Computed values

orthorhombic PdSi, Ag on the Pd site, 1 in 16; PET-OMat-S (machine-learned potential); substitution energy: 1.93 eV
NbWSe3Te (P3m1), vanadium on the Nb site, 1 in 4; DFT (r2SCAN) (remark: doubtful: it includes the strain energy of another functional's geometry); substitution energy: 0.05 eV
cubic BP, Zn on the B site, 1 in 27; MACE-MPA-0 (machine-learned potential); substitution energy: 2.14 eV
SiGe (I-4m2), Ga on the Si site (next to 2 Ge and 2 Si), 1 in 15; PET-OMat-S (machine-learned potential); substitution energy: 0.20 eV
RbTlO (P4/nmm), N on the O site, 1 in 8; MACE-MPA-0 (machine-learned potential); substitution energy: 5.12 eV
ScTaB4 (Pmmm), Ti on the Sc site, 1 in 4; DFT-PBE; substitution energy: -0.03 eV
InGaP2 (Cm), As substituting for P (site 2 of 6), 1 in 18; DFT (r2SCAN); substitution energy: 0.10 eV
InGaPAs (P3m1), Pb on the In site (next to 3 As and 1 P), 1 in 8; PET-OMat-S (machine-learned potential); substitution energy: 1.04 eV
Ag2O (P4_2/nnm), Mg on the Ag site, under -0.8% of biaxial strain in the (001) plane, 1 in 16; DFT-PBEsol; substitution energy: -2.90 eV
fluorite-type PtAl2 (Fm-3m), Ga on the Al site, 1 in 16; DFT-PBE (remark: doubtful: it includes the strain energy of another functional's geometry); substitution energy: 0.47 eV
rock-salt ZrN (Fm-3m), S substituting for N, 1 in 16; DFT-PBEsol; substitution energy: 2.33 eV
Hg2Zn2S3Se (P3m1), Cd substituting for Zn (site 1 of 4), 1 in 12; PET-OMat-S+D3(BJ) (machine-learned potential); substitution energy: 0.10 eV
C, Si substituting for C in a sheet, under +3.2% of biaxial strain in its plane, 1 in 32; LAK (remark: doubtful: it includes the strain energy of another functional's geometry); substitution energy: 2.79 eV
Mg6As2BiSb (Fmm2), Se on the As site, 1 in 10; DFT-PBE (remark: doubtful); substitution energy: -0.47 eV
CsCd4As3 (P4/mmm), Sr on the Cs site, 1 in 4; PET-MAD-S 1.6+D3(BJ) (machine-learned potential); substitution energy: -0.31 eV
SrCuOS (Pm), Se on the S site (next to 1 Cu), 1 in 8; PET-OMat-S (machine-learned potential); substitution energy: 0.23 eV
TiTaCN (R3m), Nb on the Ta site, 1 in 7; DFT (r2SCAN); substitution energy: 0.03 eV
beta-HGaO2, Ge on the Ga site, 1 in 8; DFT (LDA) (remark: doubtful: it includes the strain energy of another functional's geometry); substitution energy: 2.79 eV
WMoS4 (P-6m2), vanadium on the Mo site, 1 in 4; PET-OMat-S+D3(BJ) (machine-learned potential); substitution energy: -0.07 eV
PtSTe (P-3m1), Bi on the Te site, 1 in 8; r2SCAN+D3(BJ)-ATM; substitution energy: 0.18 eV
ThSb2 (Cmme), Pb on the Sb site (5-fold site), under +1.5% of biaxial strain in the (110) plane, 1 in 16; DFT (r2SCAN) (remark: doubtful); substitution energy: 1.44 eV